Computed values

PBEsol predicts that HgCu2BrCl2I (P1) ((001)-plane biaxial strain: +1.6%, cell clamped out of plane) (remark: without LO-TO splitting) has an ω_max(Γ) of 241 cm^-1.
r²SCAN predicts that Cs6OTe2 (P-3m1) has a lattice parameter a of 8.226 Å, a c of 6.607 Å, a D_calc of 4.583 g/cm^3 and a nearest-neighbor distance averaged over all atoms of 3.100 Å.
HISS gives AgTiF6 (P-1) (+1% isotropic strain within the (001) plane) a maximum spin magnetic moment on a single atom of 0.767 μ_B, an E_strain of 0.174 meV atom⁻¹ and an average in-plane stress (σxx + σyy)/2 (tensile > 0) of 0.087 GPa.
r²SCAN predicts that Pt2IBr3 (P1) has an electron effective mass m* of 1.23 m₀.